crystal, symmetry, system, method, remark, defect formation energy [eV]
Ta5HfC6, P4/mmm, "neutral antisite Hf on the Ta sublattice (Hf_{Ta}) (site 2 of 3), 48-atom host supercell, chemical potentials taken from the elemental phases", HSE, doubtful: it includes the strain energy of another functional's geometry, -0.79
RuLiF6, P312, "neutral native F interstitial (F_{i}), 24-atom host supercell, chemical potentials taken from the elemental phases", r²SCAN, -, 1.10
AgKCsSb, P21/m, "neutral antisite Ag on the K sublattice (Ag_{K}), 32-atom host supercell, chemical potentials taken from the elemental phases", r²SCAN, -, 1.57
W3Ta3C2N4, P3m1, "neutral Ta vacancy (V_{Ta}) (site 1 of 3), 48-atom host supercell, chemical potentials taken from the elemental phases", r2SCAN+SOC, doubtful: it includes the strain energy of another functional's geometry, 3.13
SrBaSiO4, P21/m, "neutral native Sr interstitial (Sr_{i}), 56-atom host supercell, chemical potentials taken from the elemental phases", HSE, -, 5.35
Hg4SSe2Te, P1, "neutral Hg vacancy (next to 1 S, 1 Se and 2 Te), 32-atom cell, from the pure elements", LDA, doubtful: it includes the strain energy of another functional's geometry, 2.08
PtHfSc, Pnma, "neutral O at an interstitial site (O_{i}), 24-atom host supercell, chemical potentials taken from the elemental phases", r²SCAN, -, -3.78
Ag2V3SbS6, P-62m, "neutral vanadium vacancy (Vac_{V}), 36-atom host supercell, chemical potentials taken from the elemental phases", GGA-PBEsol, -, 5.05
PbNaCsF6, P312, "neutral F vacancy (V_{F}), 27-atom host supercell, chemical potentials taken from the elemental phases", GGA-PBEsol, -, 3.07
ordered In0.625Al0.375As0.5Sb0.5, R3m, "neutral antisite Al on the In sublattice (Al_{In}) (site 3 of 5), 64-atom host supercell, chemical potentials taken from the elemental phases", HSE, doubtful: it includes the strain energy of another functional's geometry, -0.22
cadmium oxide, P63mc, "neutral O vacancy (V_{O}) (site 2 of 2), supercell size: 32 atoms, chemical potential limit: O-rich", HSE, doubtful: it includes the strain energy of another functional's geometry, 2.52
Mg2NiCu3, R-3m, "neutral Cu vacancy, 24-atom cell, from the pure elements", GGA-PBEsol, -, 1.33
Zn4Mg8Sr, C2/m, "neutral Zn vacancy (V_{Zn}), 26-atom host supercell, chemical potentials taken from the elemental phases", r²SCAN, -, 1.13
CuTaTi, P4/nmm, "neutral C at an interstitial site (C_{i}), 24-atom host supercell, chemical potentials taken from the elemental phases", vdW-DF2, doubtful: it includes the strain energy of another functional's geometry, -0.12
Al5RuTaTi, P4/mmm, "neutral antisite Ta on the Al sublattice (Ta_{Al}) (next to 8 Al and 4 Ta), 32-atom host supercell, chemical potentials taken from the elemental phases", GGA-PBEsol, -, 0.11
cesium tetrachloroplatinate, P4/mmm, "neutral Cl vacancy (V_{Cl}), 28-atom host supercell, chemical potentials taken from the elemental phases", GGA-PBEsol, -, 3.01
NiTa2S6, -, "neutral S vacancy (next to 1 Ni and 2 Ta) in a sheet, 27-atom cell, from the pure elements", GGA-PBEsol, -, 2.25
Mo3S3I, R-3, "neutral I vacancy (V_{I}), 28-atom host supercell, chemical potentials taken from the elemental phases", r²SCAN, -, 2.74
ordered In0.5Al0.5As0.5Sb0.5, Cm, "neutral Sb vacancy (V_{Sb}) (site 1 of 4), 32-atom host supercell, chemical potentials taken from the elemental phases", HSE, doubtful: it includes the strain energy of another functional's geometry, 3.23
antimony phosphide, P-1, "neutral Sb vacancy (V_{Sb}), supercell size: 36 atoms, chemical potential limit: P-rich", r2SCAN+rVV10, doubtful: it includes the strain energy of another functional's geometry, 0.72
Zr2Ta3Si4, P21/c, "neutral Ta vacancy (14-fold site), 36-atom cell, from the pure elements", HSE, doubtful: it includes the strain energy of another functional's geometry, 3.58
Ga2PtIrBa, P4/nmm, "neutral Ga vacancy (V_{Ga}) (5-fold site), 30-atom host supercell, chemical potentials taken from the elemental phases", MACE-MPA-0 (machine-learned potential), -, 2.46
Nb6Mo5Al, C2/m, "neutral Nb vacancy (next to 1 Al, 7 Mo and 6 Nb), 24-atom cell, from the pure elements", r²SCAN, -, 4.39
In8Co, P31m, "neutral In vacancy (V_{In}) (next to 9 In), supercell size: 27 atoms, chemical potential limit: In-rich", HSE, doubtful: it includes the strain energy of another functional's geometry, 1.01